Computed values

PbPo (F-43m) was studied in r2SCAN meta-GGA, where its density ρ equals 6.764 g/cm^3, its mean nearest-neighbour distance equals 3.213 Å, its lattice constant a equals 7.421 Å and its average distance from the Pb site to its 4 nearest neighbors equals 3.213 Å. Measurements on PbPo (halite, Fm-3m) find a density of 9.6 g/cm³. InSc2BN4 (Pm) was studied in HSE06 hybrid DFT, where its density ρ equals 4.590 g/cm^3, its mean nearest-neighbour distance equals 1.850 Å, its lattice constant a equals 4.840 Å, its b lattice parameter equals 3.481 Å, its lattice parameter c equals 5.834 Å and its interaxial angle β in the conventional cell equals 91.45 deg.